At the r2SCAN+rVV10 level, Ge3Te2Se [P3m1] shows a square root of the per-axis mean-square displacement (MSD) of Ge at 298 K of 0.111 Å, a square root of the per-axis mean-square displacement (MSD) of Te at 298 K of 0.095 Å and a square root of the per-axis mean-square displacement (MSD) of Se at 298 K of 0.103 Å.
According to r2SCAN+U, CoPO4 [No. 20] has a square root of the per-axis mean-square displacement (MSD) of Co at 298 K of 0.130 Å, a square root of the per-axis mean-square displacement (MSD) of P at 298 K of 0.125 Å and a square root of the per-axis mean-square displacement (MSD) of O at 298 K of 0.157 Å.
At the r2SCAN+U level, Mn2Ti3O8 [No. 12] shows a square root of the per-axis mean-square displacement (MSD) of Mn at 298 K of 0.084 Å, a square root of the per-axis mean-square displacement (MSD) of Ti at 298 K of 0.081 Å and a square root of the per-axis mean-square displacement (MSD) of O at 298 K of 0.080 Å.
According to r2SCAN+U, ZnInMoF6 [No. 149] has a square root of the per-axis mean-square displacement (MSD) of Zn at 298 K of 0.135 Å, a square root of the per-axis mean-square displacement (MSD) of In at 298 K of 0.178 Å, a square root of the per-axis mean-square displacement (MSD) of Mo at 298 K of 0.124 Å and a square root of the per-axis mean-square displacement (MSD) of F at 298 K of 0.162 Å.